Simulation summary

Si(100)-(2×1), with one H on each dimer atom, band of the C-C stretch of CH bonded to two C (mixed with the bend of CH bonded to two C; the 2nd highest in wavenumber of 3 such; one mode per cell) at the reacting site after the step Si-H* + CoCp2 → Si-C5H5* + CoH(C5H5), 1.2 nm² cell by rev-vdW-DF2 (remark: not checked against measurements; the product may have lower forms) → IR intensity per cell from the dynamic dipole normal to the surface 1.1 km/mol
α-cristobalite SiO2(101) with 4.9 single silanols per nm², band of the Si-O stretch of OH bonded to Si (2 modes per cell) at the reacting site before the step Hf-O-H* + InMe3 → Hf-O-InMe2* + CH4 (earlier: HfCl4 binds at O-H and loses Cl as HCl, then H2O replaces the grafted group's Cl with OH, releasing HCl (three times)), 1.6 nm² cell by r2SCAN+rVV10 (remark: not checked against measurements) → IR intensity per cell from the dynamic dipole normal to the surface 110 km/mol